DFT results

With r2SCAN, we obtain for the point defect P_As^{0} in ordered AlP0.5As0.5 (R3m, No. 160) (supercell size: 64 atoms, reference: pure elements) an energy of formation of -0.3 eV.